First-principles data

Calculations on a neutral O vacancy in SmMnO3 in Pnma (O-rich) with r2SCAN yield a formation energy of 4.7 eV.
With r2SCAN, we obtain for the (110) surface of Pd4SnSb in Pnma (remark: perhaps lowered by a distortion) a surface energy γ of 0.9 J/m^2.
Calculations on Bi3Sc4 in I-43d with r2SCAN yield a ρ of 7.57 g/cm^3, an energy relative to competing phases of 21 meV atom⁻¹, an E_coh per atom of 4.03 eV/atom and a density of states at the Fermi level of 0.35 per eV per atom.
With r2SCAN, we obtain for a (031)-oriented surface of PdLu3 in Pnma a WF of 3.5 eV.